First-principles data

We ran SCAN on rubidium lead bromide (RbPbBr3) [Pnma, no. 62] and found that its volume per atom is 35 Å³ per atom.

When Ti2FeCo2 [Immm, no. 71] (under uniaxial strain of +1% in the [001] direction) is calculated with EAM (force field), the volume per atom is 14 Å³ per atom.

When Cu2MnSiS3Se [Cm, no. 8] (under 5 GPa pressure) is calculated with PET-OMat-S (machine-learned potential), the volume per atom is 18 Å³ per atom.

When Zr4PtIn2Ga [I4mm, no. 107] is calculated with r2SCAN, the volume per atom is 20 Å³ per atom.

We ran SevenNet-l3i5 (machine-learned potential) on KLaFeCl6 [P312, no. 149] and found that its volume per atom is 31 Å³ per atom.

We ran r2SCAN on Co6Sn5Al [Cmmm, no. 65] and found that its volume per atom is 15 Å³ per atom.

When BeCdSnO4 [P-421m, no. 113] is calculated with r2SCAN, the volume per atom is 13 Å³ per atom.

We ran PBEsol on ordered ZnS0.5Se0.25Te0.25 [P3m1, no. 156] and found that its volume per atom is 22 Å³ per atom.